ScAlO3 perovskite (space group Pnma), Al vacancy, in the growth that favours it most | r2SCAN with HSE06 band edges | E_form (E_F at midgap): 0.43 eV
MgP2O6 (space group C2/c), point defect H_i | HSE | (1+/1-) transition level above the valence band: 4.60 eV | (1+/1-) transition level below the conduction band: 3.14 eV
α-P3N5 (space group C2/c), point defect C_N, site 8f at 0.14 0.36 0.9 | r2SCAN with HSE06 band edges | spectral width of the emission at T = 300 K (e⁻ capture, initial q = 0): 0.73 eV
Na2LuMoO8P (space group Ibca), point defect Mg_Na | r2SCAN with HSE06 band edges (remark: further charges may be stable) | unpaired electron number in the q = +1 state: 0.00 | unpaired electron number in the q = 0 state: 1
SnBa3P3 (space group P21/c), (010) face, terminated by Ba over P, from the bulk band edges | r2SCAN+rVV10 | ionization energy: 2.58 eV
Si, point defect Mn_i | r2SCAN with HSE06 band edges | (1+/0) donor level above the valence band: 0.75 eV | (1+/0) donor level below the conduction band: 0.39 eV [experiment: Si (Fd-3m): defect level above the valence band 0.75 eV (for Mn, donor (0/+), interstitial), defect level below the conduction band 0.42 eV (for Mn, donor, interstitial)]
orthorhombic YF3, Ge_i diffusion, +4 charge state | HSE | ΔE_m ([0 1 0] direction): 1.91 eV
AgZnPS4 (space group Pna21), S vacancy, site 4a at 0.17 0.95 0.85 | r2SCAN with HSE06 band edges (remark: further charges may be stable) | unpaired electron number in the q = +2 state: 0.00 | unpaired electron number in the q = +1 state: 1 | unpaired electron number in the q = 0 state: 0.00
ThNI (space group P4/nmm), point defect I_i | r2SCAN+rVV10 with HSE06 band edges | (1+/0) donor level above the valence band: 1.77 eV | (1+/0) donor level below the conduction band: 1.95 eV | (0/1-) acceptor level above the valence band: 2.12 eV | (0/1-) acceptor level below the conduction band: 1.60 eV
LiTaO3 (space group Pnma), (010) surface, ending in half a plane of Li over O, from the bulk band edges | HSE | electron affinity χ: 2.11 eV
Rh2NdGe2 (space group I4/mmm), (103) face, terminated by Rh over Ge | r²SCAN | surface formation energy: 1.30 J/m^2
BaZrF6 (space group Cmme), O on F's site, site 8m at 0 0.07 0.16 | r2SCAN with HSE06 band edges (remark: further charges may be stable) | (3+/1+) transition level above the valence band: 1.33 eV | (3+/1+) transition level below the conduction band: 7.38 eV | (1+/0) donor level above the valence band: 2.36 eV | (1+/0) donor level below the conduction band: 6.35 eV | (0/1-) acceptor level above the valence band: 3.56 eV | (0/1-) acceptor level below the conduction band: 5.15 eV
C15 Mo2Zr (space group Fd-3m), (110) face, terminated by half a plane of Mo over ZrMo | r²SCAN | outward displacement of the outermost Mo atoms relative to the slab centre: -0.29 Å
Bi3SbGeTe7 (space group P-3m1), random mixed crystal | r2SCAN+rVV10 | mixing energy: 0.4 meV per atom | interaction parameter Ω: 0.006 eV per shared site | density ρ: 7.16 g/cm^3 | excess volume relative to Vegard's law: 0.2 %
brannerite-type V2CdO6 (space group C2/m), point defect N_O, site 4i at 0.33 0 0.87 | r2SCAN with HSE06 band edges | unpaired electron number in the q = +3 state: 0.00 | unpaired electron number in the q = +2 state: 1 | unpaired electron number in the q = +1 state: 0.00 | unpaired electron number in the q = -1 state: 0.00
Cu2CaO4 (space group I41/a), (110) face, terminated by half a plane of Ca over O | r²SCAN | outward displacement of the outermost Ca atoms relative to the slab centre: -0.23 Å
C8H24F6N7NiP (space group P-1), (010) face, terminated by 2 H over H and C3H, from the bulk band edges | r2SCAN+rVV10 | electron affinity χ: 1.66 eV
Al2Si2O7 (space group C2/c), (110) face, terminated by O (out of SiO) over Si (out of SiO) and O, from the bulk band edges | r²SCAN | electron affinity χ: 2.20 eV
4H-SiC (space group P63mc), interstitial H next to interstitial N | HSE (remark: shallow levels aren't counted) | maximum stable charge: 1 e | lowest stable q: 0 e
SnAuCa (space group F-43m) | r²SCAN | ΔH_f: -0.71 eV atom⁻¹
SnZn2SiP4 (space group I-4), point defect V_P, in the growth that favours it most | r2SCAN with HSE06 band edges | E_form (E_F at midgap): 1.96 eV
brannerite-type V2ZnO6 (space group C2/m), (20-1) face, terminated by O over V | r²SCAN | surface formation energy: 0.75 J/m^2
CuCaN (space group P42/mmc), point defect Cu_i, in the growth that favours it most | r2SCAN with HSE06 band edges | defect formation energy ΔH_D,q (q = +1, E_F = E_V): 1.83 eV | defect formation energy ΔH_D,q (q = 0, E_F = E_V): 3.20 eV
ZnAg2Sr5 (space group I4/mcm), (101) face, terminated by half a plane of Sr over Sr and Ag | r²SCAN | mean of the two principal surface stresses (tension positive): 0.4 N/m